Simulation summary

the reaction Ru(cyclo[C(CHCH3)CHCHCHCHCH])(chd)* → Ru(chd)* + cyclo[C(CHCH3)CHCHCHCHCH]* on Ru(0001), chd: 1,3-cyclohexadiene by harmonic transition-state theory on optB88-vdW//rev-vdW-DF2 (remark: the same calculation in rev-vdW-DF2 missed its lab check on barriers; close to its periodic image, so may depend on the cell's size; the barrier may be far too high, as the path may not begin at the reactant's lowest pose; no saddle, as the path falls straight to the products) → log10 of the forward rate constant in s⁻¹ (200 °C) 9.4, log10 of the forward rate constant in s⁻¹ (300 °C) 10.1, log10 of the forward rate constant in s⁻¹ (400 °C) 10.5, log10 of the backward rate constant in s⁻¹ (300 °C, per site at unit coverages) 5.6